polar Pca2₁ HfO₂ containing Y on 6.25% of cation sites together with compensating O-site vacancies on 1.56% of O sites, Hf₃₀Y₂O₆₃ SQS supercell, one configuration, matched to the polar phase's (111) plane at +2% biaxial strain, own lowest-energy orientation | r²SCAN+rVV10 (remark: not checked against measurements) | energy relative to the polar orthorhombic Pca2_1 film 0.0 meV per formula unit
t-HfO₂:Gd (P42/nmc) with 6.25% Gd on the cation sublattice and 1.56% charge-compensating V_O on the O sublattice, Hf₃₀Gd₂O₆₃ SQS supercell, one configuration, matched to the polar phase's (111) plane at +2% biaxial strain, own lowest-energy orientation | DFT (r2SCAN) (remark: the same calculation in r2SCAN+rVV10 missed its lab check; the tetragonal cell is distorted, and is tetragonal only on average) | energy relative to the polar orthorhombic Pca2_1 film 10.7 meV per formula unit
monoclinic ZrO₂ (P21/c) with uncompensated O vacancies on 3.12% of O sites, in its most stable orientation for a coherent match to the (001) plane of the polar polymorph under +2% biaxial strain, Zr₃₂O₆₂ supercell | DFT (PBEsol) (remark: not checked against measurements) | energy relative to the polar orthorhombic Pca2_1 film -72.5 meV per formula unit
t-Hf₀.₅Zr₀.₅O₂:Ba (P42/nmc) with 3.12% Ba on the cation sublattice and 1.56% charge-compensating V_O on the O sublattice, Zr₁₆Hf₁₅BaO₆₃ SQS supercell, one configuration, matched to the polar phase's (001) plane at -1% biaxial strain, own lowest-energy orientation | DFT (r2SCAN) (remark: the same calculation in r2SCAN+rVV10 missed its lab check; the tetragonal cell is distorted, and is tetragonal only on average) | energy relative to the polar orthorhombic Pca2_1 film 54.1 meV per formula unit